First-principles data

Ga3PSb2 (space group I4/mmm) by PBE -> E_f 0.1 eV/atom